Simulation summary

CaPbO3 (Pnma); HSE; mean atomic volume: 14 Å³/atom